Within r²SCAN+rVV10 with HSE06 band edges, BaMg2Bi2 (0001) [P-3m1] on BaSnO3 (110) [Pm-3m], coincidence cell 2 is found to have a valence band lineup (BaMg2Bi2 measured from BaSnO3) of 3.16 eV and a conduction band lineup (BaMg2Bi2 measured from BaSnO3) of 1.15 eV.

Within r²SCAN+rVV10 with HSE06 band edges, the ZrIr3 (110) [Pm-3m]/Li2AgSb (110) [F-43m] interface (remark: this method failed a lab check: a barrier's change between two metals on one substrate) is found to have a Schottky barrier to the conduction band of 0.892 eV and a Schottky barrier to the valence band of -0.227 eV.

MgSe/Cd0.5625Mg0.4375S, strained to InP (001) was studied in HSE06+SOC, where its conduction band lineup (Cd0.5625Mg0.4375S measured from MgSe) equals -0.704 eV, its valence band lineup (MgSe measured from Cd0.5625Mg0.4375S) equals 0.0676 eV, its theoretical band gap of MgSe equals 3.52 eV and its theoretical band gap of Cd0.5625Mg0.4375S equals 2.89 eV.

NaPd4Cd8 (space group #139) was studied in r2SCAN meta-GGA, where its formation energy equals -0.34 eV atom⁻¹.

a FeCo (110) [Pm-3m]/BaTiO3 (110) [P4mm] junction was studied in r²SCAN+rVV10, where its shortest nearest-neighbour distance across the interface equals 2.06 Å and its potential step due to the interface dipole equals 1.36 eV.

a TiSi (001) [Pnma]/Ga2O3 (100) [C2/m] junction was studied in r²SCAN+rVV10, where its shortest nearest-neighbour distance across the interface equals 1.87 Å and its potential step due to the interface dipole equals -0.0621 eV.

Within r²SCAN+rVV10, monolayer CdI2 stacked on monolayer WSSe is found to have an interlayer binding energy of 12.9 meV/Å^2, a d_interlayer of 3.71 Å and an interface dipole barrier of -0.0472 eV.

Within r²SCAN with HSE06 band edges, Cd3Ta on a ZrO2 substrate (remark: a learned potential made the glass; doubtful) is found to have a Schottky barrier to the valence band of 4.04 eV.

Within r2SCAN meta-GGA, GaN with an Al0.9B0.1O0.91N0.39 overlayer (remark: a learned potential made the glass) is found to have a density ρ of the insulating film of 2.78 g/cm3 and an ε∞ of the gate dielectric of 3.01.

Within r²SCAN+rVV10 with HSE06 band edges, P42/nmc ZrO2(100) on Pnnm PtO2(100), fit 2 is found to have a valence band lineup (ZrO2 measured from PtO2) of -1.66 eV and a conduction band lineup (ZrO2 measured from PtO2) of 1.92 eV.

I4/mmm ZrAl3(001) on P-4m2 InGaSb2(001) [zincblende (100)] was studied in r²SCAN+rVV10 (remark: this method failed a lab check: work of separation), where its work of separation (WoS) equals 1.54 J m-2.

R-3 Ba2BiSbO6(11-20) on F-43m InP(110) was studied in r²SCAN+rVV10, where its work of separation (WoS) equals 1.03 J m-2, its shortest nearest-neighbour distance across the interface equals 1.61 Å and its potential step due to the interface dipole equals -0.714 eV.

Ti-terminated PbTiO3 (100) (tetragonal perovskite structure) covered by Ni (111) was studied in r²SCAN+rVV10, where its vertical distance across the interface equals 1.99 Å.

IrGe/InGaAs2 (110) was studied in r²SCAN with HSE06 band edges (remark: this method failed a lab check: a barrier's change between two contacts on one III–V crystal; this method failed a lab check: a barrier's change between two nitrides or other such compounds on Si or Ge), where its Schottky barrier to the conduction band equals -0.134 eV and its Schottky barrier to the valence band equals 0.653 eV.

Within r2SCAN meta-GGA, a (100)-oriented surface of Fe8Co2Ga (space group #12) is found to have a surface energy σ of 2.27 J m-2.

Within r2SCAN meta-GGA, Lu on InAlP2(001) is found to have an areal energy density of the interface of -2.38 J m-2.